1. Si(100)-2×1 surface with one OH and one H per dimer and all OH groups aligned on one side of the row, reaction O-H* + SiCl4 → O-SiCl3* + HCl (first ligand exchange), periodic cell with a 1.18 nm² cross section: transition-state theory on HSE06-D3(BJ)//r2SCAN+rVV10 with a CCSD(T) cluster correction (remark: r2SCAN+rVV10 missed its lab check on barriers) log10(r/s⁻¹) per free site from the gas at 1 Torr and 100 °C -3.2, log10(r/s⁻¹) per free site from the gas at 1 Torr and 200 °C -2.4, log10(r/s⁻¹) per free site from the gas at 1 Torr and 300 °C -1.9, log10(r/s⁻¹) per free site from the gas at 1 Torr and 400 °C -1.5, log10 k for the surface reaction of the adsorbed reactant (k in s⁻¹, 100 °C) 3.3, log10 k for the surface reaction of the adsorbed reactant (k in s⁻¹, 200 °C) 5.0